{"compound": "a-InGaZnO₄ obtained at a quenching rate of 3 K ps⁻¹", "system": "Zn atom (with a share of the trapped electrons; neighbours O at 1.97, 2.04 and 2.12 Å; nearest metal Ga at 2.55 Å; 1.8 Å from the defect) at an O vacancy (charge 0; the missing O was bonded to 2 Ga and 2 Zn; nearest metals Ga at 1.5 Å, Zn at 1.8 Å, Zn at 1.9 Å, Ga at 2.4 Å and Zn at 3.5 Å)", "method": "r²SCAN", "remark": "a learned potential made the glass", "gain of s electrons in the atom's sphere (relative to the same atom without the defect)": 0.05}
{"compound": "H-transfer step from adsorbed CHNH to the Ru(0001) surface, CHNH* → CNH* + H*", "method": "r²SCAN+rVV10//rev-vdW-DF2", "remark": "the same calculation in rev-vdW-DF2 missed its lab check", "activation barrier from the adsorbed reactant [eV]": 0.71}
{"compound": "monoclinic HfO₂", "space_group": "P2₁/c, monoclinic", "system": "N_O-V_O complex, charge +3, on the O site with 3 Hf at 2.04 to 2.14 Å, atom: O with 1 N at 1.53 Å and 2 Hf at 2.06 to 2.17 Å, 1.5 Å from the defect", "method": "r²SCAN", "Bader charge of O (ground state) [e]": -0.93, "change in the Bader charge of O (from the perfect crystal) [e]": 0.36}
{"compound": "amorphous SiO2 with 4.1 OH per nm²", "system": "reaction [C2H3O2]* + HfCp2Cl2 → Cl* + [C2H3O2]Hf(C5H5)2Cl (HfCp2Cl2 = dichlorobis(cyclopentadienyl)hafnium) at a full inhibitor layer of acetic acid (bound by AcOH + OH* → C2H3O2* + H2O; 3.4 per nm²), less one molecule per cell,, 1.45 nm² cell, gas at 10 Pa", "method": "transition-state theory on ωB97M-V//r²SCAN+rVV10", "remark": "not checked against measurements; one patch of a glass that a learned potential made; the slab has a lower form; with estimated vibrations", "log10 of the net rate per site in s⁻¹, ignoring competing reactions (150 °C)": -18.0, "log10 of the net rate per site in s⁻¹, ignoring competing reactions (250 °C)": -15.1, "log10 of the net rate per site in s⁻¹, ignoring competing reactions (350 °C)": -13.0}
{"compound": "amorphous Si₃N₄ bearing 4.3 NH₂ groups and 4.3 NH groups per square nanometer", "system": "Hf atom (in HfI3; bonded to 3 I, and to 3 N of the surface) of reacted HfI4 (split into HfI3 (on N) and I (on Si)), coverage 0.86 × 10¹⁴ cm⁻²", "method": "HSE06 ΔSCF on r²SCAN+rVV10 geometries", "remark": "not checked against measurements; one small patch, and a learned potential made the glass; the surface is metastable, as it has a lower form; other products may be lower; less sure for a transition metal in a compound", "core-level Hf 4f7/2 binding-energy shift (relative to Hf bonded to 4 I in gaseous HfI4) [eV]": -2.99}
{"compound": "amorphous In-Zn oxide (In:Zn = 1:1)", "system": "metal with a share of the trapped electrons at an O vacancy holding one H (charge -1; with two electrons trapped on metals)", "method": "r²SCAN ΔSCF", "remark": "not checked against measurements; a learned potential made the glass; without the cell's charged background, about 0.2 eV higher per unit of positive charge; most sites may ionize in a larger cell; some sites aren't minima in HSE06; most sites are probably less stable than at charge +1", "core-level In 3d binding-energy shift (relative to its element's mean in the defect-free film, mean over 8 sites where that is In) [eV]": -0.31, "core-level In 3d binding-energy shift (relative to its element's mean in the defect-free film, lowest of 8 sites where that is In) [eV]": -0.57, "core-level In 3d binding-energy shift (relative to its element's mean in the defect-free film, highest of 8 sites where that is In) [eV]": -0.01}
{"compound": "reaction of adsorbed Zn(C₂H₅)₂F with adsorbed MoF₄ to form adsorbed Mo(C₂H₅)F₄ and Zn(C₂H₅)F on Mo(110)", "method": "harmonic transition-state theory on RPBE//rev-vdW-DF2", "remark": "a bond is so stretched that an adsorbate may be little more than its pieces; the barrier may be far too high, as the path may not begin at the reactant's lowest pose; only an estimate, as no saddle converged", "log10 of the forward rate constant in s⁻¹ (200 °C, per site at unit coverages)": -3.7, "log10 of the forward rate constant in s⁻¹ (300 °C, per site at unit coverages)": -1.0, "log10 of the forward rate constant in s⁻¹ (400 °C, per site at unit coverages)": 0.9}
{"compound": "diamond cubic Si", "space_group": "Fd-3m", "system": "Pt on Si's site, charge -1, spin 1/2, about C1 symmetry, nucleus: Si with 4 Si at 2.35 to 2.36 Å, 5.97 Å from the atom with the most spin, mean of 2 alike", "method": "DD-PBE0 on HSE06 geometries", "remark": "not the lowest state that a search found; the ground state is unsure; the isotropic part lacks core polarization", "isotropic ²⁹Si hyperfine coupling a [MHz]": -32.5, "axial ²⁹Si hyperfine coupling b (A∥ = a + 2b) [MHz]": -3.98}